Simulation summary

compound & symmetry & system & method & remark & result \\
\hline
AlAs & F$\bar{4}$3m & Be_Al substitutional defect at a 90° Shockley partial with As core, Burgers vector 1/6⟨112⟩, line along ⟨110⟩, glide plane (111), core structure: glide set, with the double-period reconstruction, one defect per 16.1 Å of line & r2SCAN meta-GGA & - & Be nearest-neighbour distance at the dislocation core (q = -1) 2.26 Å; net atomic charge of Be at the dislocation core from Löwdin population analysis, charge state -1 1.37 e; lowest-energy site to core center distance (q = -1) 1.2 Å; excess Voronoi volume of its most stable site in the clean dislocation core, for charge state -1 2.5 % \\
Be dissolved interstitially in low-k organosilicate glass (SiCOH) with two CH3 groups for every three Si & - & q = +2, average of the lowest-energy sites of the cells & r2SCAN meta-GGA & this method missed its lab check; the glass is a bond-switching model & d$_{NN}$ of Be 1.64 Å \\